Computed values

| Crystal | Case | Method | Remark | Result |
|---|---|---|---|---|
| interstitial O solute at the symmetric tilt grain boundary of C11b MoSi2 with boundary plane (112) and tilt axis [1-10] | site of lowest segregation energy, one solute atom per 0.82 nm² | r2SCAN meta-GGA | - | shortest O-Si distance from the solute 1.67 Å; shortest O-Mo distance from the solute 2.11 Å; Bader charge of the O solute -1.73 e; Voronoi volume of the O solute 11.5 Å³ |
| interstitial O solute at the symmetric tilt grain boundary of C11b WSi2 with boundary plane (103) and tilt axis [010] | site of lowest segregation energy, one solute atom per 1.00 nm² | r2SCAN meta-GGA | - | shortest O-Si distance from the solute 1.67 Å; shortest O-W distance from the solute 2.05 Å; Bader charge of the O solute -1.75 e; Voronoi volume of the O solute 9.3 Å³ |
| interstitial O at the coincidence interface of B20 CoSi(001) with Ta-terminated WC-type TaN(0001) | minimum-energy site, areal solute density 1/1.54 nm⁻², commensurate 8:21 surface cells, θ = 0°, ε(TaN) = -0.5%, -1.5% | r2SCAN meta-GGA | an idealized interface, with no sites tried inside the TaN; may not be fully relaxed; the host has moments that may be an artifact; the interface was relaxed in a higher electronic state | shortest O-Si distance from the solute 1.78 Å; shortest O-Ta distance from the solute 2.05 Å; shortest O-Co distance from the solute 2.21 Å; Bader charge of the O solute -1.49 e; Voronoi volume of the O solute 9.9 Å³ |
| interstitial O at the coincidence interface of tetragonal MoSi2(110) with two sheets of graphene | most stable site, one solute atom per 0.71 nm², matched at 4:13 surface cells, rotated by 13.9°, graphene strained by 2.1% and 1.8% | r2SCAN+rVV10 | an idealized interface, with no sites tried inside the graphene | shortest O-Si distance from the solute 1.77 Å; shortest O-Mo distance from the solute 2.29 Å; Bader charge of the O solute -1.61 e; Voronoi volume of the O solute 12.9 Å³ |
| interstitial O at the coincidence interface of tetragonal MoSi2(110) with N-terminated wurtzite AlN(000-1) | minimum-energy site, areal solute density 1/0.71 nm⁻², commensurate 4:9 surface cells, θ = 0.1°, ε(AlN) = -2.8%, -3.1% | r2SCAN meta-GGA | an idealized interface, with no sites tried inside the AlN | shortest O-Si distance from the solute 1.63 Å; Bader charge of the O solute -1.71 e; Voronoi volume of the O solute 13.5 Å³ |